crystal  case  functional  remark  number of gauche bonds in the tails [per cell]  mean number of bonds to the surface [per molecule]  bond length from the molecule's O to the surface's Hf [Å]
bare monoclinic HfO2(001)  ordered monolayer of the alcohol C10H5F17O (R-OH → RO* + H*, R = 1H,1H,2H,2H-perfluorodecyl, H* on a surface anion), 1.9 molecules per nm², 1 per cell  rev-vdW-DF2  the reference surface relaxed to a lower form  0  1  2.01